{"formula": "CaGa6Al2", "sg": "Immm", "xc": "r2SCAN meta-GGA", "small-sphere absorption in water over the 400–700 nm range [μm²/μm³]": 7.2, "small-sphere absorption in water over the 700–1350 nm range [μm²/μm³]": 3.3}
{"formula": "RbSnICl2", "sg": "P21/m", "xc": "r2SCAN+rVV10", "EFG tensor eigenvalue Vzz for Rb [×10²¹ V/m²]": 1.18, "electric field gradient asymmetry η at the rubidium nucleus": 0.50, "magnitude of e²qQ/h at the Rb site [MHz]": 3.82, "frequency of the uppermost Rb NQR line [MHz]": 1.99, "EFG tensor eigenvalue Vzz for Sn [×10²¹ V/m²]": -15.2, "electric field gradient asymmetry η at the tin nucleus": 0.14}
{"formula": "Ba2AuIn3Al4", "sg": "P-4m2", "xc": "r2SCAN meta-GGA", "formation energy from the elements [eV atom⁻¹]": -0.42}
{"formula": "K2Ag2ZrSe4", "sg": "C222", "xc": "r2SCAN+rVV10", "EFG tensor eigenvalue Vzz for K [×10²¹ V/m²]": 0.58, "electric field gradient asymmetry η at the potassium nucleus": 0.88, "magnitude of e²qQ/h at the K site [MHz]": 0.847, "frequency of the uppermost K NQR line [MHz]": 0.475, "EFG tensor eigenvalue Vzz for Zr [×10²¹ V/m²]": -0.39, "electric field gradient asymmetry η at the zirconium nucleus": 0.82}
{"formula": "C2PN3Cl4", "sg": "Cmcm", "xc": "r2SCAN+rVV10", "average electron effective mass [m_0]": 6.00}
{"formula": "Sc4SeS3", "sg": "P63/mmc", "xc": "r2SCAN meta-GGA", "ħω_p [eV]": 2.94, "rms electron group velocity at EF [×10⁵ m/s]": 3.87, "ρ0 × λ [×10⁻¹⁶ Ω m²]": 23.9, "plasma frequency along the direction where it is lowest [eV]": 2.18, "maximum plasma energy ħω_p [eV]": 3.26, "best-axis ρλ [×10⁻¹⁶ Ω m²]": 20.6}
{"formula": "Mg8Co", "sg": "I4/mmm", "xc": "r2SCAN meta-GGA", "magnetic moment [μB/atom]": 0.00}
{"formula": "FeP3O9", "sg": "P-1", "xc": "r2SCAN+U", "distance to the convex hull [meV atom⁻¹]": 59, "mass density [g/cm^3]": 3.07, "measured": "FeP3O9 (amorphous): density 2.8 g/cm³ (melt-quenched glass)"}
{"formula": "Rb2NaReO4", "sg": "I-4", "xc": "r2SCAN meta-GGA", "distance to the convex hull [meV atom⁻¹]": 36, "atomization energy per atom [eV atom⁻¹]": 4.49, "mass density [g/cm^3]": 4.97, "formation energy with SOC [eV atom⁻¹]": -1.798}
{"formula": "Mg2PdSn2", "sg": "I41/amd", "xc": "r2SCAN meta-GGA", "formation energy from the elements [eV atom⁻¹]": -0.39}
{"formula": "Ti3Ni4Sb4", "sg": "I-42m", "xc": "r2SCAN meta-GGA", "EFG tensor eigenvalue Vzz for Ni [×10²¹ V/m²]": -2.91, "electric field gradient asymmetry η at the nickel nucleus": 0.03, "magnitude of e²qQ/h at the Ni site [MHz]": 11.4, "frequency of the uppermost Ni NQR line [MHz]": 5.70}
{"formula": "Mg2Ni3Ge", "sg": "R-3m", "xc": "r2SCAN meta-GGA", "EFG tensor eigenvalue Vzz for Mg [×10²¹ V/m²]": -0.60, "electric field gradient asymmetry η at the magnesium nucleus": 0.00, "magnitude of e²qQ/h at the Mg site [MHz]": 2.89, "frequency of the uppermost Mg NQR line [MHz]": 0.867, "EFG tensor eigenvalue Vzz for Ni [×10²¹ V/m²]": -3.42, "electric field gradient asymmetry η at the nickel nucleus": 0.97}
{"formula": "TiMnSb", "sg": "Pnma", "xc": "r2SCAN meta-GGA", "V/N [A^3/atom]": 18.3}
{"formula": "Rb2LiGdF6", "sg": "Fm-3m", "xc": "r2SCAN meta-GGA", "V/N [A^3/atom]": 15.9}
{"formula": "Rb4Ca3Cl10", "sg": "I4/mmm", "xc": "r2SCAN+rVV10 shifted to the HSE06 gap", "RI (long-wavelength limit)": 1.61, "electronic part of the relative permittivity (εel)": 2.58, "refractive index at a wavelength of 589 nm": 1.63, "Δn (long-wavelength limit)": 0.003, "birefringence value (Δn) at λ = 589 nm": 0.003, "Abbe number Vd": 47}
{"formula": "CaNpCl6", "sg": "R-3", "xc": "r2SCAN+rVV10 shifted to the HSE06 gap", "ordinary index no at 589 nm (E ⊥ c)": 1.81, "refractive index for 589 nm light polarised parallel to the c-axis": 1.82}